Within r2SCAN+rVV10, zircon-type HfSiO4 is found to have a total magnetic moment per atom of 0.00 μ_B/atom.

Within r2SCAN, Rb2PtH6 (space group Fm-3m) is found to have a total magnetic moment per atom of 0.00 μ_B/atom.

Within r2SCAN+rVV10, ZrSb3 (space group Im-3m) is found to have a total magnetic moment per atom of 0.00 μ_B/atom.

Within r2SCAN+rVV10, Hg2AlSBr2 (space group P-1) is found to have a total magnetic moment per atom of 0.00 μ_B/atom.

Within HSE06+D3, MoSeS (space group P63mc) is found to have a total magnetic moment per atom of 0.00 μ_B/atom.

Within r2SCAN, ZrVSb (space group I4/mmm) is found to have a total magnetic moment per atom of 0.00 μ_B/atom.

Within r2SCAN+rVV10, Zn5Sb2Br4 (space group P321) is found to have a total magnetic moment per atom of 0.00 μ_B/atom.

B33 HfNi (space group Cmcm) was studied in r2SCAN, where its total magnetic moment per atom equals 0.00 μ_B/atom.

Within r2SCAN, FeRu3 (space group P63/mmc) (remark: the magnetic order is undecided) is found to have a total magnetic moment per atom of 0.25 μ_B/atom.

Within r2SCAN+rVV10, Rb2Pd3S4 (space group Fmmm) is found to have a total magnetic moment per atom of 0.00 μ_B/atom.

ZnSe9 (space group C2) was studied in r2SCAN+rVV10, where its total magnetic moment per atom equals 0.00 μ_B/atom.

Within r2SCAN+rVV10, CsAgSi2Cl6 (space group Fm-3m) is found to have a total magnetic moment per atom of 0.00 μ_B/atom.

HfTcRuSb (space group P4/nmm) was studied in r2SCAN+rVV10, where its total magnetic moment per atom equals 0.00 μ_B/atom.

CuAlSi2As4 (space group Pc) was studied in r2SCAN, where its total magnetic moment per atom equals 0.00 μ_B/atom.

Ca2As (space group I4/mmm) was studied in PBE, where its total magnetic moment per atom equals 0.00 μ_B/atom.

Li2ZnMo2N4 (space group P3m1) was studied in r2SCAN, where its total magnetic moment per atom equals 0.00 μ_B/atom.

Within HSE06+D3, ZnSb2Po2I4 (space group P3m1) is found to have a total magnetic moment per atom of 0.00 μ_B/atom.

FeTiO3 (space group Cc) was studied in r2SCAN+U, where its total magnetic moment per atom equals 0.00 μ_B/atom.

Within r2SCAN, Lu3GaO6 (space group R-3) is found to have a total magnetic moment per atom of 0.00 μ_B/atom.

Within r2SCAN+rVV10, GeSiAs2 (space group P63/mmc) is found to have a total magnetic moment per atom of 0.00 μ_B/atom.

cubic PtBi2 was studied in r2SCAN, where its total magnetic moment per atom equals 0.00 μ_B/atom.

two-layer pseudowollastonite (CaSiO3) (space group C2/c) was studied in HSE06, where its total magnetic moment per atom equals 0.00 μ_B/atom.

Ta3Ni4P4 (space group Pm) was studied in r2SCAN, where its total magnetic moment per atom equals 0.00 μ_B/atom.

Within r2SCAN+rVV10, BaAg2Bi2 (space group P21/m) is found to have a total magnetic moment per atom of 0.00 μ_B/atom.

Cr3BN (space group Cmcm) was studied in PBEsol, where its total magnetic moment per atom equals 0.00 μ_B/atom.

K2MgCdP2 (space group Ibam) was studied in r2SCAN+rVV10, where its total magnetic moment per atom equals 0.00 μ_B/atom.

Within r2SCAN, Ti2ReIr (space group Fm-3m) is found to have a total magnetic moment per atom of 0.00 μ_B/atom.

Within LDA, Sc2ZrO5 (space group P-1) is found to have a total magnetic moment per atom of 0.00 μ_B/atom.

MoReO4F2 (space group P4/mmm) was studied in r2SCAN+rVV10 (remark: the magnetic order is undecided), where its total magnetic moment per atom equals 0.09 μ_B/atom.

Cs2LiAsO4 (space group Cmc21) was studied in r2SCAN+rVV10, where its total magnetic moment per atom equals 0.00 μ_B/atom.

Within r2SCAN, CaThH4 (space group P4/mmm) is found to have a total magnetic moment per atom of 0.00 μ_B/atom.

Within HSE06, Ba2AlSbO6 (space group Fm-3m) is found to have a total magnetic moment per atom of 0.00 μ_B/atom.